r²SCAN run on rhodium sesquioxide (R-3c) finished: bulk elastic modulus = 251 GPa
r²SCAN run on Ti3Cu2 (P4/nmm) finished: bulk elastic modulus = 137 GPa
r²SCAN run on FeRh7 (Fm-3m) finished: bulk elastic modulus = 265 GPa
r²SCAN run on Ba4PtTi3O12 (R-3m) finished: bulk elastic modulus = 138 GPa